Calculated properties

r2SCAN on r2SCAN+rVV10 geometries run on bare, unpassivated amorphous InGaZnO4, Ti atom (in C6H18N3Ti; bonded to 3 N, and to O of the surface) of reacted Ti(NMe2)4 (split into C6H18N3Ti (on O and Zn) and C2H6N (on Ga)), coverage 0.86 per nm² (remark: one small patch, and a learned potential made the glass; other products may be lower; less sure, as electrons probably drifted into a level that the hole pulls down) finished: Bader charge of Ti (with the core hole, counting its charge) = 1.79 e, adsorbate's gain of Bader electrons with the core hole (which overstates the charge transfer) = 0.46
PBEsol ΔSCF on r2SCAN+rVV10 geometries run on amorphous SiO2 after drying, with 1.4 free OH/nm² and exposed, strained Si centers, N atom (bonded to 2 C and Hf) of intact adsorbed HfCp(NMe2)3, coverage 0.69 per nm² (remark: its lab check passed, but had no case like this; one small patch, and a learned potential made the glass; the surface is metastable, as it has a lower form; partly dissociated, with a bond stretched by over 18%) finished: core-level N 1s binding energy (from the vacuum level of the adsorbate-free surface, calibrated to one measured line) = 404.46 eV
rev-vdW-DF2//r2SCAN+rVV10 run on Ru(0001) with 1.0 F per nm² on its terrace, etch step *RuOF + *F → RuOF2(g) (the Ru is an adatom, and takes F from the terrace), 1.01 nm² cell (remark: not checked against measurements) finished: reverse barrier (from the adsorbed products) = 0.27 eV
scalar-relativistic Hartree-Fock run on an isolated pair of neutral N and Tc atoms, lowest electronic state found, spin-unrestricted (remark: unlike r2SCAN's) finished: net number of unpaired spins (0.2 Å apart) = 2, net number of unpaired spins (0.7 Å apart) = 2, net number of unpaired spins (0.8 Å apart) = 2, net number of unpaired spins (0.9 Å apart) = 2
RPBE ΔSCF on r2SCAN+rVV10 geometries run on gaseous bis(1-dimethylamino-2-propoxo)nickel (Ni(dmap)2), N atom (bonded to 3 C and Ni; one of 2 alike), isolated molecule (remark: its lab check passed, but lacked some of these elements) finished: core-level N 1s binding energy (from the vacuum level, calibrated to one measured line) = 405.42 eV, core-level N 1s binding-energy shift (relative to N bonded to 3 H in gaseous NH3) = -0.10 eV
RPBE ΔSCF on r2SCAN+rVV10 geometries run on bare TiSi2 (001) substrate (C54 phase), surface Ti atom (bonded to 8 Si, and to Cl and Al of the adsorbate; 0.1 Å above the adsorbate-free surface's top heavy atom) beside reacted AlCl3 (inserted into a surface bond), coverage 0.64 per nm² (remark: its lab check passed, but had no case like this; the thin slab distorts; the surface is metastable, as it has a lower form; other products may be lower) finished: core-level Ti 2p3/2 binding-energy shift (relative to the substrate's own line) = 0.73 eV
r2SCAN meta-GGA run on Si (Fd-3m, #227), ordered alloy with Sn substituting for 1 of 32 Si atoms, neutral Si31Sn cell of symmetry I-43m, in tension along [111], other stresses relaxed finished: transverse strain (along [1-10], at 1% tensile strain) = -0.2 %, transverse strain (along [1-10], at 2.5% tensile strain) = -0.4 %, transverse strain (along [1-10], at 5% tensile strain) = -0.7 %, transverse strain (along [1-10], at 7.5% tensile strain) = -1.0 %, transverse strain (along [1-10], at 10% tensile strain) = -1.2 %, transverse strain (along [1-10], at 12.5% tensile strain) = -1.4 %
r2SCAN+rVV10 run on a-HfO2 with 6.7 OH groups per nm² after chemisorption of Ru(DMBD)(CO)3 as Ru(DMBD)(CO)2* with loss of CO, reaction Ru(dmbd)(CO)2* + H2 → Ru(dmbd)(CO)(H2)* + CO, 1.19 nm² cell (remark: not checked against measurements; a higher saddle may lie on the way; one patch of a glass that a learned potential made; the ligand could probably leave far faster unaided; the precursor's own reaction is doubtful; the saddle covers only part of the step) finished: activation barrier (from the adsorbed state) = 1.49 eV, transition-state energy (relative to the separated reactants) = 1.41 eV
r2SCAN+rVV10 run on hexagonal wurtzite Al0.75Sc0.25N having Be on 18.8% of its cation sites and compensating vacancies on 6.25% of its N sites, stress-free, one quasi-random Al27Sc12Be9N45 cell finished: mean Born effective charge of Al (perpendicular to c) = 2.56 e, mean Born effective charge of Al (along c) = 2.66 e, mean Born effective charge of Be (perpendicular to c) = 1.68 e, mean Born effective charge of Be (along c) = 1.81 e, mean Born effective charge of Sc (perpendicular to c) = 2.99 e, mean Born effective charge of Sc (along c) = 3.38 e
RPBE run on adsorbed rhodium cluster of 2 atoms on the clean Ti-terminated TiN(111) surface, lowest form found, unreacted with the surface (remark: the same calculation in r2SCAN+rVV10 missed its lab check; the program warned about an electronic state; the slab's magnetism may be an artefact) finished: binding energy per atom against isolated adatoms (positive if bound) = 0.03 eV, energy to detach one atom as an isolated adatom = 0.05 eV, energy per atom relative to the bulk metal = -0.79 eV, binding energy per atom against free atoms (positive if bound) = 5.77 eV
rev-vdW-DF2 run on SiH2Cl adsorbed on Si-terminated CoSi2(111) precovered with 4.0 (Cp) per nm², 1.49 nm² cell (remark: the surface itself rearranges) finished: shortest bond from adsorbate Si to surface Si = 2.27 Å, shortest bond from adsorbate Si to surface Co = 2.31 Å, shortest bond from adsorbate H to surface Co = 1.58 Å, longest Si-H bond length within the adsorbate = 1.71 Å, Si-Cl bond length within the adsorbate = 2.12 Å
r2SCAN meta-GGA run on Ru at the Σ3 (111)[1-10] symmetric tilt grain boundary in bcc Mo, one solute atom per 0.69 nm² (remark: not checked against measurements) finished: free-surface segregation energy from a substitutional site in bulk Mo (negative if bound) (solute at its most stable site on either fracture surface) = -0.84 eV
ωB97M-V//ωB97X-D3(BJ) run on I loss from HfOI2⁺ to give HfOI⁺ in the gas phase (remark: not checked against measurements) finished: dissociation energy at 0 K = 1.62 eV
r2SCAN+rVV10 run on Sc-substituted AlN in the layered hexagonal phase, kept flat, with Sc at 8.33% cation-site occupancy, clamped to the wurtzite phase's (0001) plane at -3% biaxial strain, one quasi-random Al44Sc4N48 cell (remark: the same calculation in HSE06 missed its lab check) finished: calculated band gap (counting any defect levels) = 3.18 eV
HSE06 on r2SCAN geometries run on amorphous mixed oxide of indium, gallium and zinc in the atomic proportions 1:1:4, O atom (bonded to 4 Zn; 3.52 Å from the defect) at an O vacancy holding one H (charge -1; as H on metal; the missing O was bonded to 4 Zn; nearest metals Zn at 1.1 Å, Zn at 1.6 Å, Zn at 2.2 Å, Zn at 3.2 Å and Zn at 3.3 Å) (remark: such values missed their lab check; a learned potential made the glass; metals trap two of the electrons, and in HSE06 such forms are almost never as stable as charge +1; includes a lasting rearrangement of the glass) finished: quadrupole coupling C_Q of ¹⁷O = 4.05 MHz